reaction MoI4* + Si* → MoI3* + SiI* on Mo(110) precovered with 10.7 Si per nm², surface cell area 1.12 nm² / rev-vdW-DF2 (remark: a lower path, on which other bonds change too, may exist) / d_TS(Mo-I), breaking bond 3.00 angstrom / length of the forming I-Si bond in the transition state 2.94 angstrom / imaginary frequency of the transition state (magnitude, rigid slab) 26 cm⁻¹ / total net Bader charge of the adsorbed species in the TS geometry -0.52 e / ZPE correction to the forward barrier 0.00 eV